Simulation summary

the reaction CH2OH* → CHOH* + H* on Ni/Si-terminated NiSi(111) by rev-vdW-DF2 (remark: the barrier may be too low, as DFT didn't follow the whole path) → C-H distance in the transition state (breaking bond) 1.84 Å, magnitude of the transition state's imaginary frequency (rigid slab) 633 cm-1, net Bader charge on the adsorbate in the transition state -0.76 e, zero-point correction to the forward barrier -0.15 eV
reaction Ti(N(CH3)2)2(C2H5)Cl* → Ti(N(CH3)2)2(C2H4)Cl* + H* on Al-terminated γ-TiAl(110) by rev-vdW-DF2 (remark: further bonds break past the saddle) → C-H distance in the transition state (breaking bond) 1.64 Å, magnitude of the transition state's imaginary frequency (rigid slab) 433 cm-1, net Bader charge on the adsorbate in the transition state -1.53 e, zero-point correction to the forward barrier -0.12 eV
the reaction Mo((CH3)3CN)2(N(CH3)2)2* → Mo(CH3C(CH2)(CH3)N)((CH3)3CN)(N(CH3)2)2* + H* on Si-terminated tetragonal MoSi2(112) by rev-vdW-DF2 → C-H distance in the transition state (breaking bond) 1.52 Å, magnitude of the transition state's imaginary frequency (rigid slab) 1358 cm-1, net Bader charge on the adsorbate in the transition state -1.00 e, zero-point correction to the forward barrier -0.16 eV
cyclo[C(CHCH₂)CHCHCHCHCH]* + O* → cyclo[C(CHCH)CHCHCHCHCH]* + OH* on Mo(321) by rev-vdW-DF2 → C-H distance in the transition state (breaking bond) 1.57 Å, H-O distance in the transition state (forming bond) 1.23 Å, magnitude of the transition state's imaginary frequency (rigid slab) 1507 cm-1, net Bader charge on the adsorbate in the transition state -2.49 e, zero-point correction to the forward barrier -0.15 eV
H atom transfer from adsorbed CH₃CC to the Al-terminated Al₃Ta(110) surface, leaving CH₂CC* by rev-vdW-DF2 → C-H distance in the transition state (breaking bond) 1.68 Å, magnitude of the transition state's imaginary frequency (rigid slab) 1104 cm-1, net Bader charge on the adsorbate in the transition state -3.01 e, zero-point correction to the forward barrier -0.19 eV
the reaction Ir(CH2CHCHCH2)(Cp)* → Ir(CH2CHCCH2)(Cp)* + H* on Ir(111) by rev-vdW-DF2 → C-H distance in the transition state (breaking bond) 1.50 Å, magnitude of the transition state's imaginary frequency (rigid slab) 671 cm-1, net Bader charge on the adsorbate in the transition state 0.19 e, zero-point correction to the forward barrier -0.16 eV
decomposition of CH₂NH* into CHNH* and H* over Si/Ti-terminated TiSi₂(131) in the C54 phase (lattice constants ordered a < b < c) by rev-vdW-DF2 → C-H distance in the transition state (breaking bond) 1.68 Å, magnitude of the transition state's imaginary frequency (rigid slab) 888 cm-1, net Bader charge on the adsorbate in the transition state -1.44 e, zero-point correction to the forward barrier -0.17 eV
surface step CH₂C(O)NC* + O* → CHC(O)NC* + OH* on the (10-15) face of ruthenium by rev-vdW-DF2 → C-H distance in the transition state (breaking bond) 1.56 Å, H-O distance in the transition state (forming bond) 1.14 Å, magnitude of the transition state's imaginary frequency (rigid slab) 1076 cm-1, net Bader charge on the adsorbate in the transition state -2.02 e, zero-point correction to the forward barrier -0.16 eV
reaction NiCp(NO)* → Ni(cyclo[CCHCHCHCH])(NO)* + H* on Al/Ni-terminated NiAl(110) by rev-vdW-DF2 → C-H distance in the transition state (breaking bond) 1.69 Å, magnitude of the transition state's imaginary frequency (rigid slab) 972 cm-1, net Bader charge on the adsorbate in the transition state -2.09 e, zero-point correction to the forward barrier -0.21 eV
bond-breaking step that turns adsorbed CH₃ into adsorbed CH₂ plus hydrogen adatom on Al/Ir-terminated IrAl(110) by rev-vdW-DF2 → C-H distance in the transition state (breaking bond) 1.55 Å, magnitude of the transition state's imaginary frequency (rigid slab) 749 cm-1, net Bader charge on the adsorbate in the transition state -0.36 e, zero-point correction to the forward barrier -0.13 eV
elementary step cyclo[CH₂CH₂CHCHCH]* → c-C5H6* + H* on the silicon-terminated NbSi₂(10-12) surface by rev-vdW-DF2 (remark: the surface itself rearranges; the barrier may be far too high, as the path may not begin at the reactant's lowest pose) → C-H distance in the transition state (breaking bond) 1.73 Å, magnitude of the transition state's imaginary frequency (rigid slab) 616 cm-1, net Bader charge on the adsorbate in the transition state -0.85 e, zero-point correction to the forward barrier -0.18 eV
bond-breaking step that turns adsorbed CH₃ into adsorbed CH₂ plus hydrogen adatom on Co/Si-terminated CoSi(100) by rev-vdW-DF2 → C-H distance in the transition state (breaking bond) 1.79 Å, magnitude of the transition state's imaginary frequency (rigid slab) 645 cm-1, net Bader charge on the adsorbate in the transition state -0.85 e, zero-point correction to the forward barrier -0.11 eV
reaction CH* → C* + H* on Mo/N-terminated β-Mo2N(001) by rev-vdW-DF2 → C-H distance in the transition state (breaking bond) 1.51 Å, magnitude of the transition state's imaginary frequency (rigid slab) 933 cm-1, net Bader charge on the adsorbate in the transition state -1.21 e, zero-point correction to the forward barrier -0.10 eV
H-elimination step cyclo[CH₂CH₂CH₂CH₂CHCH]* → cyclo[CH₂CH₂CH₂CHCHCH]* + H* on a TiN(100) slab with N/Ti termination by rev-vdW-DF2 → C-H distance in the transition state (breaking bond) 1.50 Å, magnitude of the transition state's imaginary frequency (rigid slab) 1029 cm-1, net Bader charge on the adsorbate in the transition state -0.17 e, zero-point correction to the forward barrier -0.16 eV
decomposition CH₂CCHCCH₂* → CH₂CCHCCH* + H* over Si-terminated PtSi(011), indexed with b < a < c by rev-vdW-DF2 → C-H distance in the transition state (breaking bond) 1.67 Å, magnitude of the transition state's imaginary frequency (rigid slab) 1162 cm-1, net Bader charge on the adsorbate in the transition state -2.21 e, zero-point correction to the forward barrier -0.17 eV
reaction Rh(Cp)* → Rh(cyclo[CCHCHCHCH])* + H* on Si-terminated MnP-type RhSi(011) (axes b < a < c) by rev-vdW-DF2 (remark: the barrier may be too low, as DFT didn't follow the whole path) → C-H distance in the transition state (breaking bond) 1.75 Å, magnitude of the transition state's imaginary frequency (rigid slab) 556 cm-1, net Bader charge on the adsorbate in the transition state -0.42 e, zero-point correction to the forward barrier -0.17 eV
H-elimination step cyclo[CH₂CH₂CH₂CHCH]* → cyclo[CH₂CH₂CHCHCH]* + H* on a CoAl(110) slab with Al/Co termination by rev-vdW-DF2 → C-H distance in the transition state (breaking bond) 1.52 Å, magnitude of the transition state's imaginary frequency (rigid slab) 866 cm-1, net Bader charge on the adsorbate in the transition state -0.68 e, zero-point correction to the forward barrier -0.12 eV
reaction Cu(acac)2* → Cu(CH3C(O)CHC(CH2)O)(acac)* + H* on Al-terminated θ-CuAl2(001) precovered with 3.8 CH3 per nm², 1.83 nm² cell, acac: acetylacetonate by rev-vdW-DF2 (remark: the surface itself rearranges; the search may have missed a lower arrangement of the layer) → C-H distance in the transition state (breaking bond) 1.69 Å, magnitude of the transition state's imaginary frequency (rigid slab) 925 cm-1, net Bader charge on the adsorbate in the transition state -4.29 e, zero-point correction to the forward barrier -0.17 eV
H atom transfer from adsorbed N(CH₃)₃ to the Al-terminated Al₃Ti(110) surface, leaving CH₃N(CH₂)CH₃* by rev-vdW-DF2 → C-H distance in the transition state (breaking bond) 1.52 Å, magnitude of the transition state's imaginary frequency (rigid slab) 1362 cm-1, net Bader charge on the adsorbate in the transition state -0.83 e, zero-point correction to the forward barrier -0.19 eV
reaction Cu(iPr-amd)* + O* → Cu(CH3CH(CH3)NC(CH3)NC(CH3)CH3)* + OH* on Cu(111), iPr-amd: N,N'-diisopropylacetamidinate by rev-vdW-DF2 → C-H distance in the transition state (breaking bond) 1.28 Å, H-O distance in the transition state (forming bond) 1.32 Å, magnitude of the transition state's imaginary frequency (rigid slab) 1016 cm-1, net Bader charge on the adsorbate in the transition state -0.64 e, zero-point correction to the forward barrier -0.17 eV
the reaction CH3CH(CH2)NC* → CH3C(CH2)NC* + H* on Ni(111) by rev-vdW-DF2 → C-H distance in the transition state (breaking bond) 1.42 Å, magnitude of the transition state's imaginary frequency (rigid slab) 737 cm-1, net Bader charge on the adsorbate in the transition state -0.72 e, zero-point correction to the forward barrier -0.16 eV
CH₃CH₂CHC* dissociation to CH₃CHCHC* + H* at the (111) surface of rhodium by rev-vdW-DF2 → C-H distance in the transition state (breaking bond) 1.57 Å, magnitude of the transition state's imaginary frequency (rigid slab) 913 cm-1, net Bader charge on the adsorbate in the transition state -0.29 e, zero-point correction to the forward barrier -0.16 eV
reaction CH2NH2* → CHNH2* + H* on Si-terminated ZrSi2(021) (axes c < a < b) by rev-vdW-DF2 → C-H distance in the transition state (breaking bond) 1.60 Å, magnitude of the transition state's imaginary frequency (rigid slab) 1129 cm-1, net Bader charge on the adsorbate in the transition state -1.06 e, zero-point correction to the forward barrier -0.17 eV
CH₃C* dissociation to CH₂C* + H* at the (0001) surface of cobalt by rev-vdW-DF2 → C-H distance in the transition state (breaking bond) 1.57 Å, magnitude of the transition state's imaginary frequency (rigid slab) 917 cm-1, net Bader charge on the adsorbate in the transition state -0.55 e, zero-point correction to the forward barrier -0.13 eV
bond-breaking step that turns adsorbed N(CH₃)₂ into adsorbed CH₃NCH₂ plus hydrogen adatom on Al/Sc-terminated Al₃Sc(111) by rev-vdW-DF2 → C-H distance in the transition state (breaking bond) 1.75 Å, magnitude of the transition state's imaginary frequency (rigid slab) 699 cm-1, net Bader charge on the adsorbate in the transition state -1.38 e, zero-point correction to the forward barrier -0.18 eV
bond-breaking step that turns adsorbed CHNH into adsorbed CNH plus hydrogen adatom on Co/Si-terminated CoSi₂(110) by rev-vdW-DF2 → C-H distance in the transition state (breaking bond) 1.67 Å, magnitude of the transition state's imaginary frequency (rigid slab) 678 cm-1, net Bader charge on the adsorbate in the transition state -1.28 e, zero-point correction to the forward barrier -0.17 eV
reaction Ru(tmm)* → Ru(CH2C(CH)CH2)* + H* on Al-terminated RuAl(100), tmm: trimethylenemethane by rev-vdW-DF2 (remark: the barrier may be too low, as DFT didn't follow the whole path) → C-H distance in the transition state (breaking bond) 1.40 Å, magnitude of the transition state's imaginary frequency (rigid slab) 704 cm-1, net Bader charge on the adsorbate in the transition state -2.26 e, zero-point correction to the forward barrier -0.18 eV
scission of N(CH₃)₃* into CH₃N(CH₂)CH₃* and H* on the (100) face of the δ phase of Ni₂Si terminated by Ni (axes b < a < c) by rev-vdW-DF2 → C-H distance in the transition state (breaking bond) 1.66 Å, magnitude of the transition state's imaginary frequency (rigid slab) 932 cm-1, net Bader charge on the adsorbate in the transition state -0.09 e, zero-point correction to the forward barrier -0.16 eV
CH₂CHC(a) → CHCHC(a) + H(a) on the (110) face of CsCl-prototype RuSi terminated by both Ru and Si by rev-vdW-DF2 → C-H distance in the transition state (breaking bond) 1.65 Å, magnitude of the transition state's imaginary frequency (rigid slab) 677 cm-1, net Bader charge on the adsorbate in the transition state -1.64 e, zero-point correction to the forward barrier -0.16 eV
Pt(CH₃)₂* dissociation to Pt(CH₂)(CH₃)* + H* at the (111) surface of platinum by rev-vdW-DF2 (remark: a stray imaginary mode, so a lower structure may lie near) → C-H distance in the transition state (breaking bond) 1.46 Å, magnitude of the transition state's imaginary frequency (rigid slab) 785 cm-1, net Bader charge on the adsorbate in the transition state 0.22 e, zero-point correction to the forward barrier -0.14 eV
reaction Ni(CH2CHCH2)(Cp)* → Ni(cyclo[CCHCHCHCH])(CH2CHCH2)* + H* on Si-terminated NiSi2(111) precovered with 5.2 I per nm², periodic surface cell of 1.15 square nanometres by rev-vdW-DF2 (remark: the surface itself rearranges; DFT didn't follow the whole path) → C-H distance in the transition state (breaking bond) 1.63 Å, magnitude of the transition state's imaginary frequency (rigid slab) 1163 cm-1, net Bader charge on the adsorbate in the transition state -1.54 e, zero-point correction to the forward barrier -0.22 eV
surface reaction CH₂CHC(a) → CHCHC(a) + H(a) on the Si termination of HfSi(210) (unit cell axes b < c < a) by rev-vdW-DF2 → C-H distance in the transition state (breaking bond) 1.63 Å, magnitude of the transition state's imaginary frequency (rigid slab) 993 cm-1, net Bader charge on the adsorbate in the transition state -2.08 e, zero-point correction to the forward barrier -0.16 eV